Simulation summary

Within HSE06+D3, monoclinic CHN$_5$O$_3$ (Cc, no. 9) (ε_[001] = -2.4%, uniaxial) is found to have a calculated E$_g$^dir of 4.867 eV.

monoclinic InCu$_2$BaSe$_3$S (Cm, no. 8) (ε_[010] = -3%, uniaxial) was studied in vdW-DF-C09, where its calculated band gap equals 0.0 eV.